We ran r²SCAN+rVV10 on tantalum pentoxide (111) with a chromium(110) overlayer and found that its separation between the metal and substrate slabs is 1.43 Å. When tin dioxide (101) with a platinum(111) overlayer is calculated with r²SCAN+rVV10, the separation between the metal and substrate slabs is 1.88 Å. We ran r²SCAN+rVV10 on TiAl(101) on YF3(010) (β-YF3 structure) and found that its separation between the metal and substrate slabs is 1.56 Å. We ran r²SCAN+rVV10 on yttrium orthovanadate (100) with a rhenium(0001) overlayer and found that its separation between the metal and substrate slabs is 1.91 Å. We ran r²SCAN+rVV10 on Mo(110) on Ta2O5(110) (B-type pentoxide structure) and found that its separation between the metal and substrate slabs is 1.44 Å. We ran r²SCAN+rVV10 on beryllium oxide (10−10) with a gold(001) overlayer and found that its separation between the metal and substrate slabs is 2.56 Å. When tetragonal zirconia-type hafnium oxide (101) with an iridium(001) overlayer is calculated with r²SCAN+rVV10, the separation between the metal and substrate slabs is 1.38 Å. When Ru(0001) on NaTaO3(010) (orthorhombic perovskite structure) is calculated with r²SCAN+rVV10, the separation between the metal and substrate slabs is 2.12 Å.